DFT results

| compound | system | method | remark | result |
|---|---|---|---|---|
| aqueous oxidation of the Si-C bond of Si(OH)3-CH2SiH3 (a cluster model of SiC or SiCO) by H2SO5 | extra explicit H2O: 3, etchant: 1 M and preassociated, oxidation: multistep | ωB97M-V/SMD//B3LYP-D4 | this method missed its lab check; the change with temperature is unreliable; probably too high, as this functional overestimates saddles with a long O-O bond | Gibbs energy barrier at 80 °C (largest rise from the reactants or any minimum reached first) 159.7 kJ/mol; log10 of the Eyring rate per bond in s⁻¹ (80 °C, 1 mol/L of preassociated etchant) -10.8; Gibbs energy barrier at 130 °C (largest rise from the reactants or any minimum reached first) 169.9 kJ/mol; log10 of the Eyring rate per bond in s⁻¹ (130 °C, 1 mol/L of preassociated etchant) -9.1 |
| aqueous cleavage of the Ti-N bond of Ti(OH)3-NHTi(OH)3 (a cluster model of the oxidised surface of a nitride of Ti) by oxalic acid | 3 additional explicit water molecules, 1 M etchant, pathway in which the metal first binds the incoming group | ωB97M-V/SMD//B3LYP-D4 | this method missed its lab check; the change with temperature is unreliable; rough, as its top isn't a saddle; the metal has fewer neighbors than in many solids, so may react far more easily than its film; the metal may hold too few waters; ωB97M-V's barriers on metals are below measured ones; forms with a further bridge, which can be much lower, were left out | Gibbs energy barrier at 80 °C (largest rise from the reactants or any minimum reached first) 72.5 kJ/mol; log10 of the Eyring rate per bond in s⁻¹ (80 °C, 1 mol/L of etchant) 2.1 |
| Ge(GeH3)2(OH)-H + CH3CO3H reaction (Ge–H oxidation in water, Ge cluster model) | one-step oxidation pathway at c_etchant = 1 M, model with 3 additional explicit H₂O | ωB97M-V/SMD//B3LYP-D4 | this method missed its lab check; the change with temperature is unreliable; B3LYP-D4 and ωB97M-V disagree, so the saddle may be misplaced; probably too high, as this functional overestimates saddles with a long O-O bond; ωB97M-V's barriers for Ge and SiGe are far above those from measured etch rates | Gibbs energy barrier at 80 °C (largest rise from the reactants or any minimum reached first) 124.2 kJ/mol; log10 of the Eyring rate per bond in s⁻¹ (80 °C, 1 mol/L of etchant) -5.5 |
| wet-etch step in which aqueous HF2⁻ breaks the Ge-Si bond of the SiGe cluster model GeH2(SiH3)-SiH3 | 3 additional explicit water molecules, 1 M etchant, direct pathway without adduct formation | ωB97M-V/SMD//B3LYP-D4 | this method missed its lab check; the change with temperature is unreliable; ωB97M-V's barriers for Ge and SiGe are far above those from measured etch rates | Gibbs energy barrier at 80 °C (largest rise from the reactants or any minimum reached first) 168.2 kJ/mol; log10 of the Eyring rate per bond in s⁻¹ (80 °C, 1 mol/L of etchant) -12.0 |
| the aqueous cleavage of the Si-C bond of Si(OH)3-CH2SiH3 (a cluster model of SiC or SiCO) by acid hydrolysis with H3O⁺ | 1 further explicit water, etchant at 1 mol/L, dissociative path | ωB97M-V/SMD//B3LYP-D4 | this method missed its lab check; the change with temperature is unreliable; with so few waters the separated reactants lie too high, so the etchant seems too reactive | Gibbs energy barrier at 80 °C (largest rise from the reactants or any minimum reached first) 160.9 kJ/mol; log10 of the Eyring rate per bond in s⁻¹ (80 °C, 1 mol/L of etchant) -10.9; Gibbs energy barrier at 160 °C (largest rise from the reactants or any minimum reached first) 173.6 kJ/mol; log10 of the Eyring rate per bond in s⁻¹ (160 °C, 1 mol/L of etchant) -8.0 |
| aqueous reaction of H3PO4 with [In(OH)3-NH2]⁻, a cluster representing InN in base, to break the In-N bond | 3 additional explicit water molecules, 1 M etchant, pathway in which the metal first binds the incoming group | ωB97M-V/SMD//B3LYP-D4 | this method missed its lab check; the change with temperature is unreliable; the metal has fewer neighbors than in many solids, so may react far more easily than its film; the metal may hold too few waters; ωB97M-V's barriers on metals are below measured ones | Gibbs energy barrier at 80 °C (largest rise from the reactants or any minimum reached first) 49.9 kJ/mol; log10 of the Eyring rate per bond in s⁻¹ (80 °C, 1 mol/L of etchant) 5.5; Gibbs energy barrier at 160 °C (largest rise from the reactants or any minimum reached first) 50.2 kJ/mol; log10 of the Eyring rate per bond in s⁻¹ (160 °C, 1 mol/L of etchant) 6.9 |
| aqueous cleavage of the Hf-O bond of Hf(OH)3-OSi(OH)3 (a cluster model of a silicate of Hf) by water | 3 extra explicit H2O, pure water, hydrolysis reaction | ωB97M-V/SMD//B3LYP-D4 | this method missed its lab check; the change with temperature is unreliable; the metal has fewer neighbors than in many solids, so may react far more easily than its film; the metal may hold too few waters; ωB97M-V's barriers on metals are below measured ones; forms with a further bridge, which can be much lower, were left out | Gibbs energy barrier at 80 °C (largest rise from the reactants or any minimum reached first) 55.7 kJ/mol; log10 of the Eyring rate per bond in s⁻¹ (80 °C, in pure water) 4.6; Gibbs energy barrier at 160 °C (largest rise from the reactants or any minimum reached first) 57.7 kJ/mol; log10 of the Eyring rate per bond in s⁻¹ (160 °C, in pure water) 6.0 |
| In–O bond cleavage in In(OH)F(H2O)-OIn(OH)2(H2O) (a cluster model of In2O3) by F⁻ in aqueous solution | 3 additional explicit water molecules, 1 M etchant, pathway in which the metal first binds the incoming group | ωB97M-V/SMD//B3LYP-D4 | this method missed its lab check; the change with temperature is unreliable; rough, as its top isn't a saddle; the metal has fewer neighbors than in many solids, so may react far more easily than its film; the metal may hold too few waters; ωB97M-V's barriers on metals are below measured ones; forms with a further bridge, which can be much lower, were left out | Gibbs energy barrier at 80 °C (largest rise from the reactants or any minimum reached first) 38.8 kJ/mol; log10 of the Eyring rate per bond in s⁻¹ (80 °C, 1 mol/L of etchant) 7.1 |
| the aqueous cleavage of the Si-N bond of Si(NH2)2(OH)-NHSiH3 (a cluster model of silicon nitride) by water (helped by H3PO4) | 3 further explicit waters, etchant at 1 mol/L, associative path | ωB97M-V/SMD//B3LYP-D4 | this method missed its lab check; the change with temperature is unreliable; probably overstates the barrier, as another protonated group would leave first; ωB97M-V's Si-N barriers are far below those from measured etch rates | Gibbs energy barrier at 80 °C (largest rise from the reactants or any minimum reached first) 49.2 kJ/mol; log10 of the Eyring rate per bond in s⁻¹ (80 °C, 1 mol/L of etchant) 5.6; Gibbs energy barrier at 160 °C (largest rise from the reactants or any minimum reached first) 51.8 kJ/mol; log10 of the Eyring rate per bond in s⁻¹ (160 °C, 1 mol/L of etchant) 6.7 |
| hydrolytic Si–N scission by the acid H3O⁺(aq) in a Si(NH2)2(OH)-NH2 cluster representing silicon nitride | 3 additional explicit H₂O, etchant at 1 mol L⁻¹, associative reaction path | ωB97M-V/SMD//B3LYP-D4 | this method missed its lab check; the change with temperature is unreliable; ωB97M-V's Si-N barriers are far below those from measured etch rates | Gibbs energy barrier at 80 °C (largest rise from the reactants or any minimum reached first) 32.6 kJ/mol; log10 of the Eyring rate per bond in s⁻¹ (80 °C, 1 mol/L of etchant) 8.0; Gibbs energy barrier at 160 °C (largest rise from the reactants or any minimum reached first) 31.3 kJ/mol; log10 of the Eyring rate per bond in s⁻¹ (160 °C, 1 mol/L of etchant) 9.2 |
| Si-F hydrolysis of SiH(SiH3)2-F by H2O (halogen-etched Si cluster model, aqueous) | in neat water with 3 additional explicit waters, associative route | ωB97M-V/SMD//B3LYP-D4 | this method missed its lab check; the change with temperature is unreliable | Gibbs energy barrier at 80 °C (largest rise from the reactants or any minimum reached first) 78.2 kJ/mol; log10 of the Eyring rate per bond in s⁻¹ (80 °C, in pure water) 1.3; Gibbs energy barrier at 160 °C (largest rise from the reactants or any minimum reached first) 92.2 kJ/mol; log10 of the Eyring rate per bond in s⁻¹ (160 °C, in pure water) 1.8 |
| the aqueous cleavage of the Ga-N bond of Ga(OH)2(H2O)-NHGa(OH)2(H2O) (a cluster model of GaN) by water | 3 further explicit waters, in pure water, hydrolysis | ωB97M-V/SMD//B3LYP-D4 | this method missed its lab check; the change with temperature is unreliable; the metal has fewer neighbors than in many solids, so may react far more easily than its film; the metal may hold too few waters; ωB97M-V's barriers on metals are below measured ones; forms with a further bridge, which can be much lower, were left out | Gibbs energy barrier at 80 °C (largest rise from the reactants or any minimum reached first) 63.2 kJ/mol; log10 of the Eyring rate per bond in s⁻¹ (80 °C, in pure water) 3.5; Gibbs energy barrier at 160 °C (largest rise from the reactants or any minimum reached first) 77.7 kJ/mol; log10 of the Eyring rate per bond in s⁻¹ (160 °C, in pure water) 3.6 |
| the aqueous oxidation of the Si-H bond of Si(BH3⁻)(SiH3)(OH)-H (a cluster model of silicon with boron) by H2O2 | 3 further explicit waters, etchant at 1 mol/L, one-step oxidation | ωB97M-V/SMD//B3LYP-D4 | this method missed its lab check; the change with temperature is unreliable; B3LYP-D4 and ωB97M-V disagree, so the saddle may be misplaced; probably too high, as this functional overestimates saddles with a long O-O bond | Gibbs energy barrier at 80 °C (largest rise from the reactants or any minimum reached first) 152.9 kJ/mol; log10 of the Eyring rate per bond in s⁻¹ (80 °C, 1 mol/L of etchant) -9.7 |
| the aqueous cleavage of the Si-N bond of Si(NH2)(OH)2-NH2 (a cluster model of silicon nitride) by HF | 3 further explicit waters, etchant at 1 mol/L, associative path | ωB97M-V/SMD//B3LYP-D4 | this method missed its lab check; the change with temperature is unreliable; ωB97M-V's Si-N barriers are far below those from measured etch rates | Gibbs energy barrier at 80 °C (largest rise from the reactants or any minimum reached first) 24.2 kJ/mol; log10 of the Eyring rate per bond in s⁻¹ (80 °C, 1 mol/L of etchant) 9.3 |
| Si–Si bond oxidation in Si(OH)F2-SiH3 (Si cluster model) by aqueous HO2⁻ | extra explicit H2O: 3, etchant: 1 mol/L, reaction type: multistep oxidation | ωB97M-V/SMD//B3LYP-D4 | this method missed its lab check; the change with temperature is unreliable | Gibbs energy barrier at 80 °C (largest rise from the reactants or any minimum reached first) 35.8 kJ/mol; log10 of the Eyring rate per bond in s⁻¹ (80 °C, 1 mol/L of etchant) 7.6 |
| Ge–Si bond cleavage in GeH2(SiH3)-SiH3 (a cluster model of SiGe) by aqueous F⁻ in the presence of NH4⁺ | adduct-free direct pathway, 1 M etchant as a preformed complex, 3 added explicit waters | ωB97M-V/SMD//B3LYP-D4 | this method missed its lab check; the change with temperature is unreliable; ωB97M-V's barriers for Ge and SiGe are far above those from measured etch rates | Gibbs energy barrier at 80 °C (largest rise from the reactants or any minimum reached first) 178.3 kJ/mol; log10 of the Eyring rate per bond in s⁻¹ (80 °C, 1 mol/L of preassociated etchant) -13.5 |
| the aqueous cleavage of the Si-H bond of Si(OSiH3)3-H (a cluster model of silicon's native oxide) by F⁻ | 3 further explicit waters, etchant at 1 mol/L, associative path | ωB97M-V/SMD//B3LYP-D4 | this method missed its lab check; the change with temperature is unreliable | Gibbs energy barrier at 80 °C (largest rise from the reactants or any minimum reached first) 90.3 kJ/mol; log10 of the Eyring rate per bond in s⁻¹ (80 °C, 1 mol/L of etchant) -0.5 |
| aqueous cleavage of the Zn-O bond of Zn(OH)(H2O)2-OSn(OH)3 (a cluster model of an oxide of In, Ga, Zn or Sn, such as IGZO or ITO) by F⁻ | 3 additional explicit water molecules, 1 M etchant, pathway in which the metal first binds the incoming group | ωB97M-V/SMD//B3LYP-D4 | this method missed its lab check; the change with temperature is unreliable; the metal has fewer neighbors than in many solids, so may react far more easily than its film; the metal may hold too few waters; ωB97M-V's barriers on metals are below measured ones; forms with a further bridge, which can be much lower, were left out | Gibbs energy barrier at 80 °C (largest rise from the reactants or any minimum reached first) 39.6 kJ/mol; log10 of the Eyring rate per bond in s⁻¹ (80 °C, 1 mol/L of etchant) 7.0 |
| aqueous-phase scission of the Si-O linkage by H3PO4 in the Si(CH3)2(OH)-OSi(OH)3 cluster representing a low-κ SiCOH dielectric | 3 additional explicit water molecules, 1 M etchant, direct pathway without adduct formation | ωB97M-V/SMD//B3LYP-D4 | this method missed its lab check; the change with temperature is unreliable | Gibbs energy barrier at 80 °C (largest rise from the reactants or any minimum reached first) 106.3 kJ/mol; log10 of the Eyring rate per bond in s⁻¹ (80 °C, 1 mol/L of etchant) -2.9; Gibbs energy barrier at 160 °C (largest rise from the reactants or any minimum reached first) 123.4 kJ/mol; log10 of the Eyring rate per bond in s⁻¹ (160 °C, 1 mol/L of etchant) -1.9 |
| aqueous cleavage of the Ge-Ge bond of Ge(GeH3)(OH)2-GeH3 (a cluster model of germanium) by water (helped by ethylenediamine) | 3 additional explicit H₂O, etchant at 1 mol L⁻¹, associative reaction path | ωB97M-V/SMD//B3LYP-D4 | this method missed its lab check; the change with temperature is unreliable; ωB97M-V's barriers for Ge and SiGe are far above those from measured etch rates | Gibbs energy barrier at 80 °C (largest rise from the reactants or any minimum reached first) 104.4 kJ/mol; log10 of the Eyring rate per bond in s⁻¹ (80 °C, 1 mol/L of etchant) -2.6 |
| aqueous cleavage of the P-O bond of PO(OH)2-OSi(OH)3 (a cluster model of phosphosilicate glass) by HF with H3O⁺ | associative mechanism, 3 additional explicit waters, preformed etchant complex at 1 mol/L | ωB97M-V/SMD//B3LYP-D4 | this method missed its lab check; the change with temperature is unreliable | Gibbs energy barrier at 80 °C (largest rise from the reactants or any minimum reached first) 104.9 kJ/mol; log10 of the Eyring rate per bond in s⁻¹ (80 °C, 1 mol/L of preassociated etchant) -2.6 |
| attack of OH⁻, accompanied by N(CH3)4⁺, that cleaves the Si–Ge bond of Si(GeH3)(OH)2-GeH3 (a molecular model of SiGe) in water | associative mechanism, 3 additional explicit waters, preformed etchant complex at 1 mol/L | ωB97M-V/SMD//B3LYP-D4 | this method missed its lab check; the change with temperature is unreliable; ωB97M-V's barriers for Ge and SiGe are far above those from measured etch rates | Gibbs energy barrier at 80 °C (largest rise from the reactants or any minimum reached first) 52.4 kJ/mol; log10 of the Eyring rate per bond in s⁻¹ (80 °C, 1 mol/L of preassociated etchant) 5.1 |
| the aqueous cleavage of the Si-O bond of Si(CH3)(OH)2-OSiH3 (a cluster model of a low-k organosilicate) by HF2⁻ with NH4⁺ | 3 further explicit waters, etchant at 1 mol/L, its parts already together, associative path | ωB97M-V/SMD//B3LYP-D4 | this method missed its lab check; the change with temperature is unreliable | Gibbs energy barrier at 80 °C (largest rise from the reactants or any minimum reached first) 85.5 kJ/mol; log10 of the Eyring rate per bond in s⁻¹ (80 °C, 1 mol/L of preassociated etchant) 0.2 |
| aqueous Si(OSiH3)(OH)2-OH + HF + H3O⁺ reaction (Si–O cleavage, SiO2 cluster model) | associative mechanism, 3 additional explicit waters, preformed etchant complex at 1 mol/L | ωB97M-V/SMD//B3LYP-D4 | this method missed its lab check; the change with temperature is unreliable | Gibbs energy barrier at 80 °C (largest rise from the reactants or any minimum reached first) 75.3 kJ/mol; log10 of the Eyring rate per bond in s⁻¹ (80 °C, 1 mol/L of preassociated etchant) 1.7 |
| the aqueous oxidation of the Ga-P bond of Ga(OH)2(H2O)-PH2 (a cluster model of GaP) by H2O2 | 3 further explicit waters, etchant at 1 mol/L, multistep oxidation | ωB97M-V/SMD//B3LYP-D4 | this method missed its lab check; the change with temperature is unreliable; probably too high, as this functional overestimates saddles with a long O-O bond; the metal has fewer neighbors than in many solids, so may react far more easily than its film; the metal may hold too few waters; ωB97M-V's barriers on metals are below measured ones | Gibbs energy barrier at 80 °C (largest rise from the reactants or any minimum reached first) 125.6 kJ/mol; log10 of the Eyring rate per bond in s⁻¹ (80 °C, 1 mol/L of etchant) -5.7 |
| HF-induced Si–Si bond scission in the silicon model cluster Si(SiH3)F2–SiH3 in the aqueous phase | no further explicit waters, etchant at 1 mol/L, direct path with no adduct | ωB97M-V/SMD//B3LYP-D4 | this method missed its lab check; the change with temperature is unreliable | Gibbs energy barrier at 80 °C (largest rise from the reactants or any minimum reached first) 170.3 kJ/mol; log10 of the Eyring rate per bond in s⁻¹ (80 °C, 1 mol/L of etchant) -12.3 |
| aqueous cleavage of the Si-O bond of Si(CH3)3-OSi(OH)3 (a cluster model of a silylated oxide or low-k film) by HF with acetic acid | associative mechanism, 3 additional explicit waters, preformed etchant complex at 1 mol/L | ωB97M-V/SMD//B3LYP-D4 | this method missed its lab check; the change with temperature is unreliable | Gibbs energy barrier at 80 °C (largest rise from the reactants or any minimum reached first) 104.0 kJ/mol; log10 of the Eyring rate per bond in s⁻¹ (80 °C, 1 mol/L of preassociated etchant) -2.5 |
| NH3-mediated hydrolysis of the Si–Br bond on halogen-etched silicon in aqueous media (cluster model: Si(SiH3)3–Br) | 3 additional explicit water molecules, 1 M etchant, direct pathway without adduct formation | ωB97M-V/SMD//B3LYP-D4 | this method missed its lab check; the change with temperature is unreliable; rough, as its top isn't a saddle | Gibbs energy barrier at 80 °C (largest rise from the reactants or any minimum reached first) 39.8 kJ/mol; log10 of the Eyring rate per bond in s⁻¹ (80 °C, 1 mol/L of etchant) 7.0 |
| Si–Si bond oxidation by H2O2 in the presence of NH3 in water (Si(SiH3)2(OH)-SiH3 cluster model of Si) | extra explicit H2O: 3, etchant: 1 M and preassociated, oxidation: multistep | ωB97M-V/SMD//B3LYP-D4 | this method missed its lab check; the change with temperature is unreliable | Gibbs energy barrier at 80 °C (largest rise from the reactants or any minimum reached first) 63.6 kJ/mol; log10 of the Eyring rate per bond in s⁻¹ (80 °C, 1 mol/L of preassociated etchant) 3.5 |
| Si-Si bond oxidation by H2SO5 in water (silicon cluster model SiH2(SiH3)-SiH3) | extra explicit H2O: 3, etchant: 1 M and preassociated, oxidation: single-step | ωB97M-V/SMD//B3LYP-D4 | this method missed its lab check; the change with temperature is unreliable | Gibbs energy barrier at 80 °C (largest rise from the reactants or any minimum reached first) 144.2 kJ/mol; log10 of the Eyring rate per bond in s⁻¹ (80 °C, 1 mol/L of preassociated etchant) -8.5; Gibbs energy barrier at 130 °C (largest rise from the reactants or any minimum reached first) 152.5 kJ/mol; log10 of the Eyring rate per bond in s⁻¹ (130 °C, 1 mol/L of preassociated etchant) -6.8 |
| aqueous cleavage of the Ge-Si bond of Ge(OSiH3)2(SiH3)-SiH3 (a cluster model of SiGe under its native oxide) by HF | 3 additional explicit H₂O, etchant at 1 mol L⁻¹, associative reaction path | ωB97M-V/SMD//B3LYP-D4 | this method missed its lab check; the change with temperature is unreliable; ωB97M-V's barriers for Ge and SiGe are far above those from measured etch rates | Gibbs energy barrier at 80 °C (largest rise from the reactants or any minimum reached first) 165.6 kJ/mol; log10 of the Eyring rate per bond in s⁻¹ (80 °C, 1 mol/L of etchant) -11.6 |
| cleavage of the Si–N bond of the silicon nitride cluster model Si(NH2)2F-NHSiH3 by H2SO4 in aqueous solution | associative mechanism, 3 additional explicit waters, preformed etchant complex at 1 mol/L | ωB97M-V/SMD//B3LYP-D4 | this method missed its lab check; the change with temperature is unreliable; probably overstates the barrier, as another protonated group would leave first; ωB97M-V's Si-N barriers are far below those from measured etch rates | Gibbs energy barrier at 80 °C (largest rise from the reactants or any minimum reached first) 35.7 kJ/mol; log10 of the Eyring rate per bond in s⁻¹ (80 °C, 1 mol/L of preassociated etchant) 7.6; Gibbs energy barrier at 160 °C (largest rise from the reactants or any minimum reached first) 34.6 kJ/mol; log10 of the Eyring rate per bond in s⁻¹ (160 °C, 1 mol/L of preassociated etchant) 8.8 |